Simulation summary

Q: What does DFT-r2SCAN give for Ni migration by the vacancy mechanism in HfC [Fm-3m] (on C's site, paired with a vacancy of C)?
A: The magnetic moment of Ni (in the lowest state) is 0 μB, the relaxation volume (in the lowest state) is 9.1 Å³ and the shortest Ni-Hf distance (in the lowest state) is 2.42 Å.